Simulation summary

| Compound | Space group | Case | Functional | Remark | Result | expt. |
|---|---|---|---|---|---|---|
| Ti$_{3}$Lu$_{2}$O$_{7}$S$_{2}$ | Pbcm | - | HSE06 | - | calculated direct band gap 1.87 eV; calculated E$_{g}$ (with SOC) 1.81 eV; density 5.06 g/cm³; energy above the convex hull of competing phases 25 meV per atom | - |
| Mg$_{2}$SiO$_{4}$ | Cmc2$_{1}$ | - | HSE06 | - | calculated direct band gap 6.75 eV | Mg2SiO4 (forsterite, Pnma): optical gap 7.5 eV (single crystal, onset of absorption, possibly excitonic, band gap may be higher, optical transmission) |
| WVNa$_{5}$S$_{8}$ | P-4 | - | HSE06 | - | calculated direct band gap 2.12 eV | - |
| orthorhombic HfCaO$_{3}$ | Pnma | - | HSE06 | - | calculated direct band gap 6.15 eV | - |
| Bi$_{3}$LaS$_{6}$ | P2$_{1}$/m | - | HSE06 | - | calculated direct band gap 2.05 eV | - |
| NbErSr$_{2}$O$_{6}$ | C2/m | - | HSE06 | 4f levels left out | calculated direct band gap 4.87 eV; calculated E$_{g}$ (with SOC) 4.78 eV | - |
| Ca$_{3}$SrLi$_{6}$P$_{2}$N$_{8}$ | P2$_{1}$/c | - | HSEsol | - | calculated direct band gap 2.86 eV; calculated E$_{g}$ (with SOC) 2.69 eV; density 2.95 g/cm³; energy above the convex hull of competing phases 15 meV per atom | - |
| Ga$_{2}$Y$_{4}$O$_{9}$ | P2$_{1}$/c | - | HSE06 | - | calculated direct band gap 5.33 eV; calculated E$_{g}$ (with SOC) 5.33 eV | - |
| In$_{2}$ScTl$_{3}$Se$_{6}$ | C2/m | - | HSE06 | - | calculated direct band gap 0.83 eV; calculated E$_{g}$ (with SOC) 0.21 eV | - |
| Mg$_{2}$CuYS$_{4}$ | Cmcm | - | r2SCAN | - | calculated direct band gap 1.94 eV | - |
| CoSbS | Pca2$_{1}$ | - | r²SCAN+rVV10 | - | calculated direct band gap 0.84 eV | CoSbS (Pbca): band gap 0.69 eV (thermal gap from high-temperature resistivity, Arrhenius fit of resistivity) |
| Ga$_{2}$HgSe$_{2}$S$_{2}$ | P-4m2 | - | HSE06 | - | calculated direct band gap 1.34 eV; calculated E$_{g}$ (with SOC) 1.24 eV | - |
| ZnBiF$_{7}$ | Pmma | - | HSE06 | - | calculated direct band gap 3.40 eV; calculated E$_{g}$ (with SOC) 3.24 eV | - |
| ZnAg$_{3}$O$_{4}$ | R-3m | - | HSE06 | - | calculated direct band gap 1.22 eV | - |
| Li5CuS3 | I-4m2 | - | HSE06 | - | calculated direct band gap 3.60 eV; density 2.41 g/cm³; energy above the convex hull of competing phases 4 meV per atom | - |
| AlBeHgCuTe$_{4}$ | I-4 | - | HSE06 | - | calculated direct band gap 1.82 eV; calculated E$_{g}$ (with SOC) 1.58 eV | - |
| CuK$_{4}$Cl$_{5}$ | P2$_{1}$/m | - | HSE06 | - | calculated direct band gap 4.41 eV | - |
| RbSi$_{11}$P$_{3}$ | P2/m | - | HSE06 | - | calculated direct band gap 1.21 eV | - |
| SrTlGe$_{4}$N$_{7}$ | P31c | nonmagnetic calculation | r2SCAN | - | calculated direct band gap 1.75 eV | - |
| HfInCuS$_{4}$ | Imma | - | HSE06 | - | calculated direct band gap 1.26 eV; calculated E$_{g}$ (with SOC) 1.25 eV | - |
| Ta$_{2}$Ti$_{2}$Al$_{7}$Ac$_{8}$Ba$_{2}$CsO$_{34}$ | P4/mmm | - | HSE06 | - | calculated direct band gap 3.41 eV | - |
| Zr$_{2}$N$_{2}$Te | I4/mmm | - | HSE06 | - | calculated direct band gap 1.85 eV; calculated E$_{g}$ (with SOC) 0.33 eV; density 6.49 g/cm³; energy above the convex hull of competing phases 65 meV per atom | - |
| Sc3AlTe4Se2 | I41/amd | - | HSE06 | - | calculated direct band gap 0.53 eV | - |
| Sr$_{2}$TeF$_{2}$ | I4/mmm | - | HSE06 | - | calculated direct band gap 3.47 eV; calculated E$_{g}$ (with SOC) 3.09 eV | - |